{"compound": "thermal ALD of CuAl2 on Al-terminated θ-CuAl2(001) from Cu(hfac)(cod), then Al(C2H5)3", "system": "doses: 10 Pa for 2 s then 100 Pa for 10 s, with 5 s purges, cod: 1,5-cyclooctadiene, hfac: hexafluoroacetylacetonate", "method": "a mean-field microkinetic model on optB88-vdW//rev-vdW-DF2 (worse than guessing on published processes)", "remark": "this model missed its lab check; the precursor already loosens a ligand as it lands; the model has no sink for the precursor's carbon, so any that stays limits growth; saturation is unsure, as dense layers rebuild the surface; no growth of CuAl2, with solid C favoured; that may be false, as this functional puts deposition too far uphill", "net Al gain per ALD cycle at a substrate temperature of 200 °C [atoms/nm²]": 0.00, "net Cu gain per ALD cycle at a substrate temperature of 200 °C [atoms/nm²]": 0.00}
{"compound": "thermal ALD of CuAl on Al/Cu-terminated η2-CuAl(001) (axes b < c < a) from [Cu(iPr-amd)]2, then AlI3, then H2", "system": "doses: 10 Pa for 2 s then 100 Pa for 10 s then 100 Pa for 10 s, with 5 s purges, iPr-amd: N,N'-diisopropylacetamidinate", "method": "a mean-field microkinetic model on rev-vdW-DF2 (worse than guessing on published processes)", "remark": "this model missed its lab check; growth from the precursor alone may be false; the precursor already loosens a ligand as it lands; the model has no sink for the precursor's carbon, so any that stays limits growth; no growth of CuAl, with solid C favoured; that may be false, as this functional puts deposition too far uphill", "net Al gain per ALD cycle at a substrate temperature of 200 °C [atoms/nm²]": -0.0071, "net Cu gain per ALD cycle at a substrate temperature of 200 °C [atoms/nm²]": 0.00, "net Al gain per ALD cycle at a substrate temperature of 400 °C [atoms/nm²]": 0.00, "net Cu gain per ALD cycle at a substrate temperature of 400 °C [atoms/nm²]": 0.15}
{"compound": "NiAl thermal ALD with alternating NiCl2 and AlH(CH3)2 pulses, NiCl2 first, on Al-terminated NiAl(100)", "system": "doses: 10 Pa for 2 s then 100 Pa for 10 s, with 5 s purges", "method": "a mean-field microkinetic model on optB88-vdW//rev-vdW-DF2 (worse than guessing on published processes)", "remark": "this model missed its lab check; growth may be false or begin too cold, as the functionals may put it too far downhill; growth from the precursor alone may be false; saturation is unsure, as dense layers rebuild the surface; the cycles deposit an excess of the co-reactant's metal, off the film's composition; the amount may depend on the film's assumed reach; the co-reactant alone keeps depositing its own metal", "net Al gain per ALD cycle at a substrate temperature of 100 °C [atoms/nm²]": 130, "net Ni gain per ALD cycle at a substrate temperature of 100 °C [atoms/nm²]": 23}